Computed values

Formula	Space group	Method	Result
Ca₂Pt₄InSn₃	P4̄m2, tetragonal	r²SCAN	NN Pt–Sn separation 2.59 Å; NN Pt–In separation 2.70 Å; NN Ca–Sn separation 3.42 Å
K₂Cd(CO₃)₂	R3̄m, rhombohedral	r²SCAN	K 3p PDOS per atom integrated over occupied states 6.0; centroid of the occupied K 3p PDOS (E_VBM = 0) -11.89 eV; Cd 4d PDOS per atom integrated over occupied states 10; centroid of the occupied Cd 4d PDOS (E_VBM = 0) -6.65 eV; C 2p PDOS per atom integrated over occupied states 1.4; centroid of the occupied C 2p PDOS (E_VBM = 0) -6.03 eV